Computed values

KTaP2 (I-42d) by GGA-PBEsol (remark: doubtful: the cell is unstable against strain in DFT) → elastic constant C11 47.97 GPa, elastic constant C12 19.99 GPa, elastic constant C13 19.11 GPa, elastic constant C33 22.49 GPa, elastic constant C44 -8.19 GPa
MgInBi (F-43m) by PET-OMat-S (machine-learned potential) → elastic constant C11 62.75 GPa, elastic constant C12 23.02 GPa, elastic constant C44 -1.80 GPa
LiSnP (P63mc) by PET-OMat-S (machine-learned potential) → elastic constant C11 56.10 GPa, elastic constant C12 81.54 GPa, elastic constant C13 4.72 GPa, elastic constant C33 58.78 GPa, elastic constant C44 8.04 GPa
Cu4PtAl5 (P4/mmm) by MACE-MPA-0 (machine-learned potential) → elastic constant C11 109.4 GPa, elastic constant C12 129.0 GPa, elastic constant C13 117.0 GPa, elastic constant C33 191.8 GPa, elastic constant C44 73.36 GPa
TaAu2 (I4/mmm) by MACE-MPA-0 (machine-learned potential) (remark: doubtful: the cell is unstable against strain in DFT) → elastic constant C11 214.7 GPa, elastic constant C12 251.2 GPa, elastic constant C13 188.0 GPa, elastic constant C33 310.3 GPa, elastic constant C44 67.20 GPa
K2SrO2 (P-3m1) by SevenNet-l3i5 (machine-learned potential) (remark: doubtful: it relaxed to a cell whose proportions differ from the given one's by over 8%) → elastic constant C11 58.63 GPa, elastic constant C12 18.42 GPa, elastic constant C13 0.01 GPa, elastic constant C33 0.01 GPa, elastic constant C44 0.00 GPa
MgHg3O4 (P-43m) by GGA-PBEsol (remark: doubtful: the cell is unstable against strain in DFT) → elastic constant C11 107.8 GPa, elastic constant C12 96.12 GPa, elastic constant C44 -37.50 GPa
HfTaGa (P4/nmm) by GGA-PBEsol (remark: doubtful: the cell is unstable against strain in DFT) → elastic constant C11 165.1 GPa, elastic constant C12 182.6 GPa, elastic constant C13 90.39 GPa, elastic constant C33 313.9 GPa, elastic constant C44 73.87 GPa
Zr2AuAg (I4/mmm) by PET-OMat-S (machine-learned potential) → elastic constant C11 128.6 GPa, elastic constant C12 85.78 GPa, elastic constant C13 100.8 GPa, elastic constant C33 160.8 GPa, elastic constant C44 65.39 GPa
ScLiTe2 (R3m) by PET-OMAD-S+D3(BJ) (machine-learned potential) → elastic constant C11 64.81 GPa, elastic constant C12 22.20 GPa, elastic constant C13 21.29 GPa, elastic constant C33 76.60 GPa, elastic constant C44 -8.70 GPa
RbAgPtF6 (P312) by PET-MAD-S 1.6+D3(BJ) (machine-learned potential) → elastic constant C11 41.37 GPa, elastic constant C12 39.25 GPa, elastic constant C13 19.49 GPa, elastic constant C33 21.17 GPa, elastic constant C44 12.23 GPa